Calculations on tetragonal HoCoC [P4₂/mmc] (P = 5 GPa) with PBEsol+DMFT yield a max. long-lived d moment (PM state) of 0.550 Bohr magnetons, a largest instantaneous d-shell moment m_inst of 1.512 Bohr magnetons and a quasi-particle mass in units of the bare band mass of 1.986.

With PBEsol+DMFT, we obtain for MnFe3Al2 [Cmmm] (at 4 GPa) a max. long-lived d moment (PM state) of 1.892 Bohr magnetons, a largest instantaneous d-shell moment m_inst of 2.566 Bohr magnetons and a quasi-particle mass in units of the bare band mass of 2.859.

Calculations on tetragonal W₂Mo₅ [I4/mmm] with PBEsol+DMFT yield a max. long-lived d moment (PM state) of 0.085 Bohr magnetons, a largest instantaneous d-shell moment m_inst of 1.749 Bohr magnetons and a quasi-particle mass in units of the bare band mass of 1.073.

Calculations on VS2 [P42/mnm] (+3.38% shear strain between [001] and [110]) with PBEsol+DMFT yield a max. long-lived d moment (PM state) of 0.450 Bohr magnetons, a largest instantaneous d-shell moment m_inst of 1.856 Bohr magnetons and a quasi-particle mass in units of the bare band mass of 1.409.

With PBEsol+DMFT, we obtain for tetragonal MnFeCoNi [I4̄m2] a max. long-lived d moment (PM state) of 1.971 Bohr magnetons and a largest instantaneous d-shell moment m_inst of 2.709 Bohr magnetons.

With PBEsol+DMFT, we obtain for AuAgCo2In2 [P3m1] a max. long-lived d moment (PM state) of 1.233 Bohr magnetons, a largest instantaneous d-shell moment m_inst of 1.691 Bohr magnetons and a quasi-particle mass in units of the bare band mass of 3.334.

Calculations on rhombohedral NiCuO₆ [R3̄] with PBEsol+DMFT yield a max. long-lived d moment (PM state) of 0.062 Bohr magnetons, a largest instantaneous d-shell moment m_inst of 1.264 Bohr magnetons and a quasi-particle mass in units of the bare band mass of 1.043.

With PBEsol+DMFT, we obtain for MoCo4Pt [F-43m] a max. long-lived d moment (PM state) of 0.483 Bohr magnetons, a largest instantaneous d-shell moment m_inst of 1.796 Bohr magnetons and a quasi-particle mass in units of the bare band mass of 1.667.

Calculations on VAg8 [I4/mmm] (on the lattice of VPt8) with PBEsol+DMFT yield a max. long-lived d moment (PM state) of 3.398 Bohr magnetons and a largest instantaneous d-shell moment m_inst of 3.566 Bohr magnetons.

Calculations on hexagonal Y₃Rh₂LiIn₃ [P6̄2m] with PBEsol+DMFT yield a max. long-lived d moment (PM state) of 0.040 Bohr magnetons, a largest instantaneous d-shell moment m_inst of 1.176 Bohr magnetons and a quasi-particle mass in units of the bare band mass of 1.024.

With PBEsol+DMFT, we obtain for cubic Co₃AgAl₄ [Im3̄m] a max. long-lived d moment (PM state) of 0.314 Bohr magnetons, a largest instantaneous d-shell moment m_inst of 1.352 Bohr magnetons and a quasi-particle mass in units of the bare band mass of 1.634.

Calculations on orthorhombic Mg₂MnPN₄ [Fmm2] with PBEsol+DMFT yield a max. long-lived d moment (PM state) of 3.907 Bohr magnetons and a largest instantaneous d-shell moment m_inst of 4.018 Bohr magnetons.